Within r2SCAN, a neutral Sn vacancy in Ca3AuSn3Ge2 [P31m] (27-atom cell) is found to have a density of states within about 0.4 eV of the Fermi level of 0.349 states/eV per atom.

Within WC, Ag2HPO4 [P3_112] is found to have a computed widest gap near the Fermi level of 1.270 eV and a computed gap between filled and empty levels of 1.270 eV.